First-principles data

1. dried amorphous SiO₂ substrate with exposed, strained silicon sites and 1.4 × 10¹⁴ free OH groups per cm², N atom (bonded to H and 2 C) of intact adsorbed pyrrole, surface coverage 0.69 nm⁻²: PBEsol ΔSCF on r2SCAN+rVV10 geometries (remark: not checked against measurements; one small patch, and a learned potential made the glass; the surface is metastable, as it has a lower form) core-level N 1s binding-energy shift (relative to N bonded to H and 2 C in gaseous pyrrole) 0.95 eV
2. β-Si₃N₄, B-H pair (B_Si–Hᵢ), charge 0, atom: N with 3 Si at 1.75 Å, 2.0 Å from the defect: HSE06 ΔSCF on r2SCAN geometries (remark: such values missed their lab check) N 1s binding energy shift with respect to the corresponding site in the pristine bulk 0.19 eV, N 1s core-level shift with respect to the site-averaged pristine bulk value -0.11 eV